Ir(111)-(2×2)-O (θ = 1/4, fcc sites), surface Ir atom (bonded to O and 9 Ir, and to I of the adsorbate; 1.2 Å below the adsorbate-free surface's top heavy atom; one of 2 alike) beside intact adsorbed TiI4, coverage 0.98 per nm² by RPBE ΔSCF on r2SCAN+rVV10 geometries (remark: its lab check passed, but had no case like this; at best metastable, as a reacted form is lower; a bond of the surface opens) => Ir 4f7/2 core-level binding energy (CLBE, Fermi-level reference, aligned to one measured peak) 60.71 eV, Ir 4f7/2 chemical shift referenced to the substrate's own Ir 4f7/2 line -0.10 eV